Simulation summary

formula, symmetry, functional, remark, result
K3Ag(SO4)2, P-3m1, r²SCAN, -, field gradient Vzz (Ag) -1.39 ×10²¹ V/m²; field gradient's asymmetry (Ag) 0.00; field gradient Vzz (S) -1.66 ×10²¹ V/m²; field gradient's asymmetry (S) 0.00; quadrupole coupling size (S) 2.79 MHz; highest NQR line (S) 1.39 MHz
Pt3BiO8, P6_3mc, r²SCAN, -, wavelength (dip in reflectance) 670 nm; reflectance (dip in reflectance) 16 %
SnNpNa2S4, P2/m, r²SCAN, -, electron density of states mass 12 m_e; effective density of conduction states at 300 K 1e+21 per cm³; distance to the next conduction band of its spin 0.02 eV; hole mass 0.88 m_e; hole density of states mass 1.9 m_e; effective density of valence states at 300 K 6.7e+19 per cm³
C14H18N2O, P-1, r2SCAN+SOC, -, r2SCAN gap with the coupling 2.96 eV
Pr3TiSb5, P63/mcm, HSE06, 4f levels left out, calculated band gap 0.00 eV
MoS2Cl3, P2_1/c, r2SCAN+U+rVV10, -, nearest neighbours (S–S) 1.99 Å; nearest neighbours (Mo–Cl) 2.38 Å
UNiSe3, Pnma, HSE06, -, calculated least direct gap 0.67 eV
Ga6Ag3Mg, Cmc2_1, r²SCAN, -, "electrons per atom (filled shells, Ag 4d) 9.7; band centre from the Fermi level (filled shells, Ag 4d) -5.54 eV; electrons per atom (filled shells, Ga 4s) 1.3; band centre from the Fermi level (filled shells, Ga 4s) -5.87 eV; electrons per atom (filled shells, Ga 4p) 2.2; band centre from the Fermi level (filled shells, Ga 4p) -3.65 eV"
PtIr2Ni, Pmm2, r²SCAN, -, nearest neighbours (Ni–Ir) 2.59 Å; nearest neighbours (Ir–Pt) 2.63 Å
Hf4CuN3, R-3m, r²SCAN, -, colour CIELAB (L*) 81; colour CIELAB (a*) 6; colour CIELAB (b*) -4; colour CIELAB (C*) 7
Bi3Te4, C2/m, r2SCAN+rVV10, -, formation energy -0.15 eV/atom
TcSrO4I, C2/m, r2SCAN+rVV10, -, nearest neighbours (Tc–O) 1.71 Å; nearest neighbours (Sr–O) 2.48 Å; nearest neighbours (Sr–I) 3.23 Å
MoPaLi2O6, P-1, r²SCAN, -, nearest neighbours (Mo–O) 1.89 Å; nearest neighbours (Li–O) 1.95 Å; nearest neighbours (Pa–O) 2.14 Å
Al2AuAgSr, Imm2, r²SCAN, -, states at Fermi level with spin-orbit coupling 0.39 per eV per atom
Y3Ge2, P4/mbm, r²SCAN, -, magnetic moment 0.13 μB/atom
Ca8IrSn2, C2/m, r²SCAN, -, states at the Fermi level per eV per atom of its element (Ca 3d) 0.36; states at the Fermi level per eV per atom of its element (Ir 5d) 0.17; states at the Fermi level per eV per atom of its element (Sn 5s) 0.010; states at the Fermi level per eV per atom of its element (Sn 5p) 0.25
Pt12Pd3Mo, P4/mmm, r²SCAN, -, nearest neighbours (Mo–Pt) 2.74 Å; nearest neighbours (Pt–Pt) 2.74 Å; nearest neighbours (Pd–Pt) 2.78 Å
K2SrI2Br2, C2/m, r2SCAN+rVV10, -, energy above hull 37 meV/atom; cohesive energy 3.35 eV/atom; density 3.67 g/cm³; formation energy with spin-orbit coupling -1.965 eV/atom
BiBaBO4, P2_1/m, r²SCAN, -, calculated least direct gap 3.14 eV; calculated band gap with spin-orbit coupling 2.83 eV
Ru3ScC, Pm-3m, r²SCAN, -, permittivity at 633 nm (ε1) 18; permittivity at 633 nm (ε2) 14
Pd2CaP, Cmcm, r²SCAN, -, field gradient Vzz (Ca) 2.52 ×10²¹ V/m²; field gradient's asymmetry (Ca) 0.14; quadrupole coupling size (Ca) 2.49 MHz; highest NQR line (Ca) 0.532 MHz; field gradient Vzz (P) -2.61 ×10²¹ V/m²; field gradient's asymmetry (P) 0.46
LiTh2P3O12, Cc, r²SCAN, -, "electrons per atom (filled shells, Th 6d) 1.3; band centre from the valence band top (filled shells, Th 6d) -3.77 eV; electrons per atom (filled shells, Th 5f) 0.5; band centre from the valence band top (filled shells, Th 5f) -2.45 eV; electrons per atom (filled shells, P 3p) 1.0; band centre from the valence band top (filled shells, P 3p) -4.95 eV"
BiMg2, P4/nmm, r2SCAN+rVV10, -, volume 25.4 Å³/atom
Ir2Zr5, C2/c, r²SCAN, -, width of hyperbolic range 0.00 eV; mean interband ε2 from 800 to 2500 nm 46
PtSi, P4/nmm, r²SCAN, -, resistivity times mean free path along worst axis 25.5 ×10⁻¹⁶ Ω m²
C6H5NS4, P2_1/c, r2SCAN+rVV10, -, nearest neighbours (C–H) 1.08 Å; nearest neighbours (C–N) 1.16 Å; nearest neighbours (C–C) 1.35 Å; nearest neighbours (C–S) 1.66 Å
SnCaF6, P312, r²SCAN, -, r2SCAN gap without the coupling 6.57 eV
C11H19Cl2NO3RuS2, P-1, r2SCAN+rVV10, -, volume 10.5 Å³/atom
SnNiYb, Pnma, r²SCAN, -, width of hyperbolic range 0.00 eV; mean interband ε2 from 800 to 2500 nm 34
K2FeP2O8, P-3, HSE06, -, sizes of the largest moments within atomic spheres (Fe) 3.89 μB; sizes of the largest moments within atomic spheres (O) 0.11 μB
CH3CoNa3O7P2, P2_1/m, r2SCAN+rVV10, -, "electrons per atom (filled shells, P 3p) 1.2; band centre from the valence band top (filled shells, P 3p) -6.97 eV; electrons per atom (filled shells, O 2p) 5.1; band centre from the valence band top (filled shells, O 2p) -4.68 eV"
VTaKO5, C2/c, HSE06, -, calculated least direct gap 2.38 eV; calculated band gap with spin-orbit coupling 2.26 eV